At the r²SCAN level, neutral interstitial Cu in Ag1 Cu1 In4 (space group #66) (36 atoms per supercell, pure elements as reference) shows an E_f of 0.69 eV. According to GGA-PBEsol, a neutral H interstitial in LiSr3Ru2O9 (space group P-3) (45-atom cell) has a N(E) within ~0.4 eV of EF of 0.545 states/eV per atom. At the HSE06+D3 level, ZrSSe (space group P2/m) shows a calculated minimum direct band gap of 1.412 eV. According to HSE, Se substituting for O in BaB2PbO6 (space group R-3) (1 in 24) has a calculated width of the largest electronic gap close to EF of 2.743 eV and a calculated occupied-unoccupied gap of 2.743 eV. According to r2SCAN-L, Ag5 Cu3 Ti1 (space group #44) has a magnetic moment per atom of 0.17 Bohr magnetons per atom. At the GGA-PBEsol level, Sr2PdAg3Zn4 (space group P-4m2) shows a heat of formation of -0.26 eV/atom. At the GGA-PBEsol level, the (001) surface of Pd2In (space group Pnma) (8.2 Å film) shows a workfunction of 4.47 eV. According to SevenNet-l3i5 (machine-learned potential), a Cu-on-Ga substitution in Ga1 P1 (substitution level 1/27) has a substitutional energy of 1.19 eV. According to PBEsol+D3, In1 Mg3 Zn2 (110) (space group #123) (thickness t = 9.2 Å) (remark: doubtful) has a N(E) within ~0.2 eV of EF of 0.475 states/eV per atom. According to mBEEF, a neutral vacancy on the Ga sublattice (site 1 of 7) in Ga7 P1 Sb6 (space group #1) (28 atoms per supercell, pure elements as reference) (remark: doubtful: it includes the strain energy of another functional's geometry) has an E_f of 2.82 eV. At the r²SCAN level, Ba2 O1 P1 Sb1 Zn2 (space group #1) shows an effective mass of electrons of 0.27 m₀. At the DD-r2SCANH level, a Ca-on-Ba substitution in tetragonal BaTiO3 (space group #99) (substitution level 1/8) shows a calculated width of the largest electronic gap close to EF of 3.619 eV and a calculated occupied-unoccupied gap of 3.619 eV. Experiment gives undoped BaTiO3 (perovskite, P4mm) a band gap of 3.3 eV (approximate).